Crystal & Symmetry & System & Theory & Remark & Result \\
\hline
orthorhombic FeSb$_{2}$ & No. 58 & (001) facet, 6.2 Å thick film & DFT-LDA & doubtful: the average over energy may be far from the value at the Fermi level itself, and can even change the other way & density of states within about 0.2 eV of the Fermi level 0.972 states/eV per atom \\
cubic AlLiRb$_{2}$H$_{6}$ & No. 225 & (110) facet, 11.3 Å thick film & PBEsol+D3(BJ) & - & ionization potential 4.20 eV \\
monoclinic BiBaBO$_{4}$ & No. 12 & neutral $\mathrm{O_{i}}$ defect, periodic cell with 42 atoms & HSE06 hybrid DFT & - & largest shift of a host atom 0.395 Å \\
cubic Cu$_{2}$ScMg & No. 225 & (110) facet, 8.9 Å thick film & r2SCAN+D3(BJ) & - & surface energy 1.64 J/m2 \\
hexagonal AuV$_{4}$C$_{2}$S & No. 187 & - & WC & - & density of states within about 0.4 eV of the Fermi level 0.661 states/eV per atom \\
monoclinic SnNiAuIn & No. 12 & (010) facet, 4.1 Å thick film & vdW-DF-cx & - & density of states within about 0.2 eV of the Fermi level 0.561 states/eV per atom \\
MnFeAl2 & Fm-3m & (110) surface, 4.1 Å film & MACE-MPA-0 (machine-learned potential) & - & surface energy 1.60 J/m2 \\
tetragonal NbK$_{2}$FrO$_{4}$ & No. 121 & neutral $\mathrm{V_{Fr}}$ defect, periodic cell with 32 atoms & optPBE-vdW & - & net spin moment of the cell 1 μB; largest spin moment on one atom 0.068 μB \\
tetragonal Pt$_{4}$Rh$_{5}$ & No. 139 & - & r2SCAN meta-GGA & - & density of states within about 0.2 eV of the Fermi level 1.673 states/eV per atom \\
KTlS3 & Cc & Te substituting for S (next to 2 S), 1 in 18 & GGA-PBEsol & - & calculated widest gap near the Fermi level 0.677 eV; calculated gap between filled and empty levels 0.677 eV \\
monoclinic ordered Cd$_{0.5}$Hg$_{0.5}$S$_{0.5}$Se$_{0.5}$ & No. 6 & $\mathrm{Bi_{Cd}}$ defect (site 1 of 2), site fraction 1/8 & r2SCAN meta-GGA & - & lattice constant a 6.981 Å; lattice constant b 4.305 Å; lattice constant c 7.498 Å; mean distance from the doped site to its 4 nearest neighbours 2.781 Å; change in volume per atom 2.734 % \\
monoclinic Cr$_{2}$Mg$_{2}$O$_{7}$ & No. 12 & (110) facet, 14.8 Å thick film & HSEsol & - & magnetic moment 0.18 μB/atom \\
triclinic SnBGe$_{10}$ & No. 1 & pair arrangement: intermediate & GGA-PBEsol & doubtful & interaction energy of the pair (negative for attraction) 0.114 eV \\
orthorhombic InCu$_{2}$ & No. 63 & (001) facet, 4.3 Å thick film & r2SCAN+D4 & - & surface energy 1.17 J/m2 \\
L12 InPt$_{3}$ & No. 221 & - & LAK & - & density of states within about 0.4 eV of the Fermi level 0.691 states/eV per atom \\
monoclinic Cd$_{2}$Pb$_{3}$S$_{5}$ & No. 12 & - & PET-MAD-S 1.6+D3(BJ) (machine-learned potential) & - & shear modulus (Hill average) 28.12 GPa; Young's modulus (Hill average) 73.40 GPa; Poisson's ratio (Hill average) 0.305; longitudinal speed of sound in a polycrystal 3.773 km/s; transverse speed of sound in a polycrystal 1.998 km/s; elastic Debye temperature 231.3 K \\
Ca2AgIn & Fm-3m & (110) surface, 10.5 Å film & DFT-LDA & - & density of states within about 0.2 eV of the Fermi level 0.757 states/eV per atom \\
orthorhombic Ga$_{2}$PtCa & No. 63 & (010) facet, 15.1 Å thick film & GGA-PBEsol & - & surface energy 0.92 J/m2 \\
trigonal AlGa$_{2}$Ni$_{3}$ & No. 164 & (10$\bar{1}$0) facet, 10.5 Å thick film & GGA-PBEsol & - & work function 4.76 eV \\
scheelite-type CrSrO$_{4}$ & - & (001) facet, 12.3 Å thick film & HSE06 hybrid DFT & - & surface energy 0.36 J/m2 \\
monoclinic ordered In$_{0.25}$Ga$_{0.25}$Al$_{0.5}$N & No. 12 & - & r2SCAN+rVV10+SOC & - & calculated widest gap near the Fermi level 2.736 eV; calculated gap between filled and empty levels 2.736 eV \\
chalcostibite CuSbS$_{2}$ & - & $\mathrm{Ti_{Cu}}$ defect, with 12.5% titanium & r2SCAN+D3(BJ)-ATM & doubtful: the moment doesn't fit the electron count, so bands are partly filled on this k-mesh & calculated gap between filled and empty levels 0.000 eV \\
RuCoAl2 & Cmmm & - & PET-OMat-S (machine-learned potential) & - & shear modulus (Hill average) 102.0 GPa; Young's modulus (Hill average) 257.6 GPa; elastic constant C11 275.9 GPa; elastic constant C12 118.2 GPa; elastic constant C13 133.9 GPa; elastic constant C33 303.9 GPa \\
CaCu3Sn4O12 & Im-3 & S substituting for O, 1 in 24 & r2SCAN+D3(BJ) & - & net spin moment of the cell 6 μB; largest spin moment on one atom 0.681 μB \\
fcc Au & - & - & r2SCAN+SOC & - & density of states within about 0.4 eV of the Fermi level 0.318 states/eV per atom \\
hexagonal CdCaPH & No. 186 & (11$\bar{2}$0) facet, 6.3 Å thick film & HSE06 hybrid DFT & - & electron affinity 2.89 eV \\
Pd3Te2 & Ibam & (010) surface, 16.4 Å film & r2SCAN meta-GGA & - & mean distance to the nearest neighbour 2.655 Å; distance between the film's outermost nuclei 14.20 Å; shortest distance between two atoms 2.579 Å \\
K2MgC2O6 & R-3m & B substituting for C, 1 in 8 & r2SCAN meta-GGA & - & substitution energy -0.83 eV \\
trigonal Sn$_{6}$PdPt$_{2}$ & No. 164 & (10$\bar{1}$0) facet, 15.7 Å thick film & GGA-PBEsol & - & work function 4.41 eV \\
cubic Rh$_{4}$MgSr & No. 216 & - & OFR2 & - & density of states within about 0.4 eV of the Fermi level 1.121 states/eV per atom \\
Pd3Cu & P63/mmc & (0001) surface, 11.1 Å film & r2SCAN+SOC & - & density of states within about 0.2 eV of the Fermi level 1.198 states/eV per atom \\
Zn2SnSiN4 & Pmn21 & Bi substituting for Si, 1 in 4 & SevenNet-0 (machine-learned potential) & - & substitution energy 5.67 eV \\